formula, system, theory, minimum interatomic distance between O of the adsorbed molecule and Cu of the substrate surface [angstrom], height of the precursor's Ru relative to the undisturbed layer's topmost non-H atom [angstrom], net molecular charge in the adsorbed state (Bader partitioning) [e]
bare Cu(110) surface, "tricarbonyl(trimethylenemethane)ruthenium adsorbed on a full inhibitor layer of (dimethylamino)trimethylsilane (bound by SiMe3(NMe2) → SiC5H14N* + ½ H2; 1.9 per nm²), cell footprint 1.08 nm²", r2SCAN+rVV10, 3.18, 1.1, -0.04